{"formula": "orthorhombic SSc2Se2", "sg": "Immm", "xc": "SevenNet-0 (machine-learned potential)", "mean atomic volume [A^3/atom]": 23.5}
{"formula": "tetragonal AgBr4Li3", "sg": "I-42m", "xc": "GGA-PBEsol", "remark": "without LO-TO splitting", "top zone-centre optical mode [1/cm]": 344}
{"formula": "orthorhombic potassium nitrite", "sg": "Imm2", "xc": "r²SCAN", "remark": "without LO-TO splitting", "top zone-centre optical mode [1/cm]": 1355}
{"formula": "monoclinic BrMgSbSe2", "sg": "C2/m", "xc": "GGA-PBEsol", "compression modulus [GPa]": 32}
{"formula": "rhombohedral ordered ZnSe0.2Te0.8", "sg": "R3m", "xc": "PET-OMat-S (machine-learned potential)", "Hill-averaged shear modulus G_H [GPa]": 20.91, "Young's modulus E in the Hill approximation [GPa]": 54.28, "single-crystal elastic constant C11 [GPa]": 78.30, "single-crystal elastic constant C12 [GPa]": 32.07, "single-crystal elastic constant C13 [GPa]": 24.19, "single-crystal elastic constant C33 [GPa]": 85.01}
{"formula": "monoclinic BrIIn2Se2", "sg": "Cm", "xc": "PET-OMat-S+D3(BJ) (machine-learned potential)", "mean atomic volume [A^3/atom]": 32.3}
{"formula": "trigonal ClIPb", "sg": "P3m1", "case": "on the lattice of CaClI", "xc": "rVV10", "remark": "without LO-TO splitting", "top zone-centre optical mode [1/cm]": 172}
{"formula": "cubic CuInMgPt", "sg": "F-43m", "xc": "LDA", "ΔE_f [eV atom⁻¹]": -0.43}
{"formula": "trigonal HInSnSr", "sg": "P3m1", "xc": "GGA-PBEsol", "harmonic average of the effective mass of holes over crystal directions [m₀]": 0.093, "Hill-averaged shear modulus G_H [GPa]": 27.65, "Young's modulus E in the Hill approximation [GPa]": 67.48, "single-crystal elastic constant C11 [GPa]": 100.8, "single-crystal elastic constant C12 [GPa]": 32.53}
{"formula": "cubic IrPS", "sg": "P213", "xc": "GGA-PBEsol", "computed lowest direct bandgap [eV]": 2.324}
{"formula": "cubic GaRhV6", "sg": "Pm-3", "xc": "LDA", "density of electronic states g(E) within roughly 0.2 eV on either side of the Fermi level [states/eV per atom]": 1.093}
{"formula": "monoclinic InIrO4", "sg": "P21/c", "xc": "HSE", "mean atomic volume [A^3/atom]": 11.6}
{"formula": "tetragonal NaO4PV", "sg": "I-4", "xc": "PBEsol+DMFT", "largest screened d-shell local moment in the paramagnetic phase [μB]": 2.914, "maximum equal-time d-shell moment [μB]": 2.976}
{"formula": "trigonal Ga2MnNi3", "sg": "P-3m1", "case": "-1.5% biaxial strain in the (0001) plane", "xc": "PBEsol+SOC", "net magnetic moment μ [μ_B/atom]": 0.64}
{"formula": "monoclinic Ca3LiO4Tl", "sg": "Cm", "xc": "MACE-MPA-0 (machine-learned potential)", "mean atomic volume [A^3/atom]": 17.2}
{"formula": "orthorhombic Al3GaIn2Sb6", "sg": "C222", "xc": "PET-MAD-S 1.6 (machine-learned potential)", "Hill-averaged shear modulus G_H [GPa]": 23.87, "Young's modulus E in the Hill approximation [GPa]": 61.25, "VRH Poisson's ratio": 0.283, "Vickers hardness (empirical model) [GPa]": 3.604, "longitudinal sound velocity v_l (polycrystalline) [km/s]": 3.997, "transverse elastic wave velocity in the polycrystal [km/s]": 2.199}
{"formula": "K2Na2SiCN4", "sg": "Cm", "xc": "r²SCAN", "ε_∞ (isotropic average)": 3.000, "isotropically averaged refractive index n(λ → ∞)": 1.732}
{"formula": "tetragonal FeLa3Sn", "sg": "P4mm", "xc": "GGA-PBEsol", "density of electronic states g(E) within roughly 0.2 eV on either side of the Fermi level [states/eV per atom]": 0.560}
{"formula": "ScHfMo4", "sg": "F-43m", "case": "at 2.5 GPa", "xc": "HISS", "density of electronic states g(E) within roughly 0.2 eV on either side of the Fermi level [states/eV per atom]": 0.572}
{"formula": "orthorhombic CuLa2PdZn4", "sg": "Amm2", "xc": "r²SCAN", "resistivity ρ at 300 K [uOhm cm]": 45.7}
{"formula": "rhombohedral AuCNb2", "sg": "R-3m", "xc": "r2SCAN+D3(BJ)-ATM+SOC", "density of electronic states g(E) within roughly 0.2 eV on either side of the Fermi level [states/eV per atom]": 0.506, "mean Fermi speed [10⁵ m/s]": 4.848}
{"formula": "monoclinic CrMn2Ta2V", "sg": "C2/m", "xc": "PET-OMat-S (machine-learned potential)", "Hill-averaged shear modulus G_H [GPa]": 73.65, "Young's modulus E in the Hill approximation [GPa]": 198.1, "VRH Poisson's ratio": 0.345, "longitudinal sound velocity v_l (polycrystalline) [km/s]": 5.199, "transverse elastic wave velocity in the polycrystal [km/s]": 2.530, "elastic Debye temperature θ_D [K]": 352.6}
{"formula": "trigonal AlGa4InSb6", "sg": "P3m1", "case": "-1.5% uniaxial strain along [11-20]", "xc": "MACE-MPA-0 (machine-learned potential)", "min. optical phonon freq. at Γ (imag. as negative) [1/cm]": 26.66}
{"formula": "V2Ir3Ga", "sg": "P4/mmm", "xc": "optB88-vdW", "density of electronic states g(E) within roughly 0.2 eV on either side of the Fermi level [states/eV per atom]": 0.809}
{"formula": "orthorhombic CdOSrTe", "sg": "Cmc21", "xc": "GGA-PBEsol", "remark": "doubtful", "total (electronic + ionic) dielectric constant": 12.0}
{"formula": "InGeTe2", "sg": "R-3m", "case": "+0.5% uniaxial strain along [1-100]", "xc": "r²SCAN", "remark": "without LO-TO splitting", "top zone-centre optical mode [1/cm]": 145}
{"formula": "TiWC", "sg": "P31m", "xc": "PET-OMAD-S (machine-learned potential)", "ΔE_f [eV atom⁻¹]": -0.54}
{"formula": "Rb2PdCuF6", "sg": "Fm-3m", "case": "on the lattice of Rb2PdAgF6", "xc": "GGA-PBEsol", "near-E_F spin polarization [%]": 36.22, "largest single-site spin moment (m_max) [μB]": 0.803}
{"formula": "tetragonal Al4Co5Ge", "sg": "P4/mmm", "xc": "LDA", "remark": "doubtful: it includes the strain energy of another functional's geometry", "ΔE_f [eV atom⁻¹]": -0.58}
{"formula": "tetragonal C3Ge2Si5", "sg": "I-4m2", "case": "+1.6% biaxial strain in the (001) plane", "xc": "r²SCAN", "remark": "doubtful", "strain energy E_s [meV per atom]": 4.512}
{"formula": "rhombohedral InO4ScZn", "sg": "R3m", "xc": "GGA-PBEsol", "electron effective mass [m₀]": 0.26}
{"formula": "Li2SiF6", "sg": "P-31m", "xc": "r²SCAN", "remark": "doubtful", "harmonic average of the effective mass of holes over crystal directions [m₀]": 6.603}